Q: What does PBEsol give for AlNbO4 (P2, monoclinic)?
A: The ε_∞ (isotropic average) is 2.884 and the n_∞ (orientational average) is 1.698.

Q: What does vdW-DF-C09 give for a neutral vacant Zr site in ZrTiO4 (I4_1md, tetragonal) (36-atom cell) (remark: doubtful: the moment doesn't fit the electron count, so bands are partly filled on this k-mesh)?
A: The cell spin magnetic moment is 3.774 μ_B and the max. atomic spin moment m_s is 0.874 μ_B.

Task: estimate the LDA result for a neutral vacant Fe site in orthorhombic FeS2 (24-atom cell, Fe-rich).
Answer: defect formation enthalpy ΔH_f 3.5 eV

Q: What does optB88-vdW give for CaY2Pd (P4/mmm, tetragonal)?
A: The density of states within about 0.4 eV of the Fermi energy is 1.151 states/eV per atom.

Task: estimate the AM05 result for P incorporated on the O sublattice (4-fold site) in Ca2SnO4 (Pbam, orthorhombic) (1 in 16) (remark: doubtful: it includes the strain energy of another functional's geometry).
Answer: substitutional energy 6.2 eV

Task: estimate the HSE06 result for Cu2SnS2Se (Cm, monoclinic).
Answer: calculated maximum gap around the Fermi energy 0.596 eV and calculated HOMO-LUMO gap 0.596 eV

Q: What does r2SCAN give for the (010) surface of Tl2Cu2HfS4 (C2/m) (5.6 Å film)?
A: The surface energy is 0.5 J m-2.

Task: estimate the HSE06 result for B incorporated on the Si sublattice (site 6 of 6) in Si2CGe (Pmm2, orthorhombic) (1 in 24).
Answer: density of states within about 0.4 eV of the Fermi energy 0.076 states/eV per atom

Task: estimate the r2SCAN result for Rh incorporated on the Nb sublattice in NbO (Pm-3m, cubic) (8.33% Rh).
Answer: a-axis lattice constant 4.215 Å, mean dopant–neighbour distance over the 4 closest atoms 2.179 Å and ΔV_atom/V_atom -0.220 %

Q: What does r²SCAN+SOC give for W3TaMo2Al2 (Pmm2, orthorhombic)?
A: The density of states within about 0.4 eV of the Fermi energy is 0.339 states/eV per atom and the energy relative to the composition-weighted average of W3Mo3Al2 and W3Ta3Al2 in their Pmm2 forms is -20.97 meV/atom.

Q: What does HSE06 give for LiScC2O6 (R-3, rhombohedral)?
A: The calculated maximum gap around the Fermi energy is 6.007 eV and the calculated HOMO-LUMO gap is 6.007 eV.

Q: What does rVV10 give for As substituting for S (site 2 of 10) in Hf2Zr2VS10 (P3m1) (1 in 30) (remark: doubtful: the moment doesn't fit the electron count, so bands are partly filled on this k-mesh)?
A: The cell spin magnetic moment is 3.252 μ_B and the max. atomic spin moment m_s is 1.192 μ_B.

Task: estimate the r2SCAN result for hexagonal MgB2.
Answer: a-axis lattice constant 3.066 Å, c lattice constant 3.519 Å, mass density 2.662 g/cc, mean nearest-neighbour distance 2.012 Å and closest atom–atom distance 1.770 Å
In the lab, MgB2 (P6/mmm) shows a = 3.086, c = 3.522 Å (hexagonal) and a density of 2.55 g/cm³ (AlB2 type, theoretical density).

Q: What does HISS give for a thin film exposing the (11-20) face of SrBiO3 (about 12 Å thick (on the ordered crystal's own axes), with S for the outermost O)?
A: The E_vac − E_CBM is 5.0 eV.

Q: What does r2SCAN give for stishovite (SiO2)?
A: The a-axis lattice constant is 4.183 Å and the c lattice constant is 2.673 Å.
When SiO2 (P42/mnm) is measured, a = 4.18, c = 2.668 Å (stishovite).

Q: What does r2SCAN give for a neutral P vacancy (site 6 of 7) in Al6BP7 (R3m) (42-atom cell) (remark: doubtful)?
A: The max. atomic spin moment m_s is 0.332 μ_B.